Simulation summary

With DFT-HSE06, we obtain for Hf3Ni3As4 in I-43d a calculated bandgap of 1.24 eV.
With DFT-r2SCAN, we obtain for BaAuZnGe2 in I-4m2 a volume-normalised absorption cross-section of a small spherical particle in water over 400–700 nm of 13 μm²/μm³ and a volume-normalised absorption cross-section of a small spherical particle in water over 700–1350 nm of 8.3 μm²/μm³.
With DFT-r2SCAN, we obtain for SrMgAg4Zn2 in R-3m a ρλ along the worst axis of 19.1 ×10⁻¹⁶ Ω m².
With r2SCAN+rVV10, we obtain for BiO(NO3) in Pcca a ΔE_f of -0.81 eV per atom.
With DFT-r2SCAN, we obtain for PdAgAuIn in I-4m2 a shear modulus G of 23.9 GPa, a modulus of elasticity of 67.4 GPa, a Poisson ratio of 0.41, a mass per unit volume of 12.6 g/cm³, an inverse volume compressibility of 129 GPa and a universal anisotropy factor A_U of 4.0.
Calculations on NaSrCrF6 in P21/c with r2SCAN+U yield an average Bader volume of Na of 8.3 Å3, an average Bader volume of Sr of 16.9 Å3, an average Bader volume of Cr of 7.4 Å3 and an average Bader volume of F of 15.1 Å3.
Calculations on Mg2Ga2Te2S3 in P-3m1 with r2SCAN+rVV10 yield an elastic modulus c11 of 96.5 GPa, an elastic modulus c12 of 32.2 GPa, an elastic modulus c13 of 12.1 GPa, an elastic modulus c33 of 50.9 GPa, an elastic modulus c44 of 14.5 GPa and an elastic modulus c14 of 2.7 GPa.
With r2SCAN+rVV10, we obtain for NpBr2F in R3m an electron band mass of 38.00 m₀.
With DFT-r2SCAN, we obtain for Sr2Ni2Zn3 in C2/m a bandwidth of hyperbolic dispersion of 0.00 eV and an average imaginary part of the interband relative permittivity (800–2500 nm) of 38.
Calculations on Nb3SiC in Cmcm with DFT-r2SCAN yield a ΔE_f of -0.71 eV per atom.
Calculations on Sc4Co3Pd in P4/mmm with DFT-r2SCAN yield an unscreened Drude plasma energy of 4.61 eV, a lowest plasmon frequency of 13.12 eV, a solar absorptance α_s (opaque) of 48 %, a luminous transmittance of a 10 nm thick film of 31 %, a bandwidth of hyperbolic dispersion of 0.00 eV and an average imaginary part of the interband relative permittivity (800–2500 nm) of 19.
With DFT-HSE06, we obtain for KNa2CeCl8 in P2/m a max abs(m) in Cl atomic spheres of 0.34 μB.
Calculations on C13H13BrO3S in P-1 with r2SCAN+rVV10 yield a modulus of the bromine nuclear quadrupole coupling e²Qq/h of 549 MHz and a maximum bromine nuclear quadrupole resonance (NQR) frequency of 275 MHz.
With r2SCAN+U+rVV10, we obtain for MnMo2O8 in P-1 a pressure coefficient of the band gap dE_g/dP of -43.1 meV/GPa, a calculated band-gap deformation potential dE_g/d ln V of 1.22 eV, a calculated rate of change of the minimum vertical gap with the natural logarithm of volume of 0.97 eV, a volume dependence of the magnetic moment, ∂ln m/∂ln V of 0.07 and an inverse volume compressibility of 28.3 GPa.
With DFT-HSE06, we obtain for EuNiIO6 in P312 a calculated bandgap of 1.82 eV.
With DFT-r2SCAN, we obtain for Y2RhGa8 in P4/mmm an elastic modulus c11 of 163 GPa, an elastic modulus c12 of 37.9 GPa, an elastic modulus c13 of 52.6 GPa, an elastic modulus c33 of 160 GPa, an elastic modulus c44 of 48.4 GPa and an elastic modulus c66 of 38.5 GPa.